{"formula": "Cs₃Tl₃SrBr₈", "sg": "R3̄m", "xc": "r²SCAN+rVV10", "theoretical least direct gap [eV]": 4.06, "theoretical band gap with spin-orbit coupling [eV]": 3.65}
{"formula": "C₂₆H₃₄Ag₂N₁₀O₆", "sg": "P1̄", "xc": "HSE06 hybrid DFT", "theoretical least direct gap [eV]": 4.03, "theoretical band gap with spin-orbit coupling [eV]": 3.98}